First-principles data

Vanadium at the Ta position in tantalum diboride [#191] was studied in RPBE on r2SCAN geometries, where its V site moment, m(V) equals 0.61 μB.
Within DFT (r2SCAN), the V-O pair (V on Cu's site and interstitial O) in Cu [Fm-3m] (108-site supercell, 1.80 Å apart, sharing 4 host neighbours, O beside 5 Cu) is found to have a V site moment, m(V) of 1.66 μB and an O site moment, m(O) of 0.05 μB.